- one He atom on free-standing monolayer h-BN with a four-atom hole (one N and its three neighbours) whose 6 rim atoms each carry one H, at the penetration transition state: r2SCAN+rVV10 distance from the sheet's mid-plane 0.00 Å, lateral distance from the defect's centre 0.10 Å, Bader charge of He -0.02 e, shortest distance from the guest He to the sheet's H 1.88 Å, shortest distance from the guest He to the sheet's N 2.61 Å, widening of the opening (mean in-plane move of the nearest atoms away from the guest) 0.03 Å
- one Ru atom on free-standing graphene with a divacancy whose 4 rim atoms are each terminated by one H, where the adatom comes to rest: r2SCAN+rVV10 (remark: this method missed its lab check) distance from the sheet's mid-plane 1.43 Å
- one Ni atom on a free-standing pristine HfSe2 monolayer with the octahedral 1T structure, where the adatom comes to rest: r2SCAN+rVV10 (remark: this method missed its lab check) distance from the sheet's mid-plane 1.74 Å
- one Ru atom on free-standing pristine monolayer 1T-HfSe2, where it lands: r2SCAN+rVV10 (remark: this method missed its lab check) distance from the sheet's mid-plane 2.07 Å
- one Pd adatom on free-standing monolayer 1H-MoS2 with two S vacancies, one per face at the closest possible separation, under 6% biaxial tensile strain, where the adatom comes to rest: r2SCAN+rVV10 (remark: this method missed its lab check) distance from the sheet's mid-plane 1.66 Å
- individual Ar atom on a defect-free, free-standing trigonal prismatic (1H) MoSe2 monolayer, at the physisorption minimum: r2SCAN+rVV10 distance from the sheet's mid-plane 5.01 Å, Bader charge of Ar -0.01 e, shortest distance from the guest Ar to the sheet's Se 3.85 Å, largest displacement of an atom of the sheet 0.00 Å, net spin moment 0.00 μB
- one Al atom on free-standing monolayer 1H-MoSe2 with two neighbouring empty Se columns, where it lands: r2SCAN+rVV10 (remark: this method missed its lab check) distance from the sheet's mid-plane 1.38 Å
- one Ag atom on free-standing graphene with a divacancy whose 4 rim atoms are each terminated by one H, transition state for permeation through the layer: r2SCAN+rVV10 distance from the sheet's mid-plane 0.00 Å, Bader charge of Ag 0.57 e, shortest Ag-C distance 2.25 Å, deformation energy of the sheet 2.19 eV
- one Co atom on free-standing graphene with a divacancy whose 4 rim atoms are each terminated by one H, where the adatom comes to rest: r2SCAN+rVV10 (remark: this method missed its lab check) distance from the sheet's mid-plane 1.53 Å
- single Ti adatom on free-standing pristine monolayer 1H-MoS2 under 2% biaxial tensile strain, where the adatom comes to rest: r2SCAN+rVV10 (remark: this method missed its lab check) distance from the sheet's mid-plane 2.95 Å
- W on free-standing divacancy graphene, transition state for permeation through the layer: r2SCAN+rVV10 distance from the sheet's mid-plane 0.16 Å, Bader charge of W 1.71 e, Hirshfeld moment of W 1.61 μB, net spin moment 2 μB, shortest W-C distance 1.93 Å, deformation energy of the sheet 3.43 eV
- one Hf atom on free-standing monolayer 1H-MoSe2 with one Mo vacancy, where it lands: r2SCAN+rVV10 (remark: this method missed its lab check) distance from the sheet's mid-plane 2.69 Å